monoclinic ordered Ta$_{1.25}$Nb$_{0.75}$C (Cm), neutral C vacancy (VC) (next to 3 Nb and 3 Ta), pure-element reservoirs, 36-atom supercell
functional: HSE06 hybrid DFT
remark: doubtful: it includes the strain energy of another functional's geometry
ΔE$_{f}$: 3.46 eV

trigonal HfTa$_{2}$NbN$_{4}$ (P3m1)
functional: r2SCAN meta-GGA
lattice parameter along the a axis: 2.992 angstrom
c lattice constant: 11.17 angstrom
density ρ: 13.21 g/cm3
mean nearest-neighbor separation: 2.204 angstrom
minimum nearest-neighbour distance: 2.183 angstrom

monoclinic Sr$_{3}$PdCu (P2$_{1}$/m), (010) facet, d$_{slab}$ = 8.3 Å
functional: DFT (PBEsol)
electronic density of states near the Fermi level (within about 0.2 eV): 0.657 states/eV per atom

CsBiSTe (R3m)
functional: TASK
electron effective mass m*: 0.24 m_0

Nb10CuRh (C2/m)
functional: MACE-MPA-0 (machine-learned potential)
formation energy per atom: -0.08 eV atom⁻¹

Ge2Si3C5, sheet
functional: r²SCAN+SOC
remark: doubtful
vacuum work function: 4.63 eV

tetragonal Ta$_{3}$Ir$_{3}$RuAl (I4/mmm)
functional: optB86b-vdW
calculated bandgap: 0.00 eV

MgAg2Cu (I-4m2), (100) surface, 7.9 Å film
functional: HSE06 hybrid DFT
remark: doubtful: it includes the strain energy of another functional's geometry
surface formation energy: 0.96 J/m²